CrZrHfN3 in P3m1 (+0.75% uniaxial deformation along [1-100]) was studied in HSE06, where its calculated band-gap energy equals 0.00 eV.
Within HSE06@PBE, Zn5MgSe6 in P3m1 (under biaxial strain of +0.8% in the (10-10) plane) is found to have a calculated band-gap energy of 2.54 eV.
Within WC, Si5GeP8 in Pm is found to have a calculated band-gap energy of 0.00 eV.
antifluorite dilithium telluride (under 6 GPa) was studied in GW (G0W0@PBEsol), where its calculated band-gap energy equals 3.26 eV.
Within HSE06@PBE, MoSTe in R3m is found to have a calculated band-gap energy of 0.75 eV.
Within PBE, ZrHf3Se8 in Amm2 (-1.5% biaxial strain parallel to (001), zero out-of-plane strain) (remark: doubtful: so small a gap may close between the k-points) is found to have a calculated band-gap energy of 0.04 eV.
Within PBE+U, calcium metagermanate perovskite in Pnma is found to have a calculated band-gap energy of 2.27 eV.
SiGe in Cm was studied in PBE0@PBE, where its calculated band-gap energy equals 1.62 eV. In experiments on Si0.5Ge0.5 (alloy, amorphous), the optical gap is 1.43 eV (film, hydrogenated a-Si,Ge:H, about 50 at.% Ge, magnetron sputtered, Tauc plot).
Within HSE06@PBE, Li4Br3Cl in Pm-3m (under +1.12% shear between [001] and [110]) is found to have a calculated band-gap energy of 6.29 eV.
AlInN2 in Cm (+2.4% uniaxial deformation along [010]) was studied in HSE06@PBE, where its calculated band-gap energy equals 2.22 eV. Experiment gives Al0.5In0.5N (alloy, wurtzite, P63mc) an optical gap of 2.56 eV (film, sputtered on sapphire, degenerate n-type 10^20-10^21 cm-3, Burstein-Moss shifted).
PbSnCaCl6 in P312 (+2.4% biaxial strain parallel to (0001), zero out-of-plane strain) was studied in HSE06@PBE, where its calculated band-gap energy equals 3.74 eV.
Within HSE03, V2CuSe4 in Fd-3m (in the unit cell of CuCr2Se4) is found to have a calculated band-gap energy of 0.00 eV.